* rock-salt europium monoxide: HSEsol net magnetization 3.5 μB per atom [measured: saturation moment per atom = 3.5 μB (NaCl type, 0 K)]